Calculated properties

1. B2 barium oxide: HSE06 mean atomic volume 18.1 Å³/atom